First-principles data

[DFT-PBEsol] Cs2SiP2 in Ibam, on the lattice of Cs2GeP2: min. optical phonon freq. at Γ (imag. as negative) = 38.99 cm-1, average electronic part of the relative permittivity = 5.815, n_avg (long-wavelength limit, mean over directions) = 2.411
[r²SCAN-L] TiNi4Au in F-43m: DOS within ~0.2 eV of EF = 0.661 states/eV per atom